Compound, Space group, Method, Result
BaIn2Te2S2, Cccm, r2SCAN+rVV10, net spin moment 0.00 μB per atom
MgAl2O4, Cmcm, DD-r2SCANH, Eg^dir − Eg (DD-r2SCANH) 0.00 eV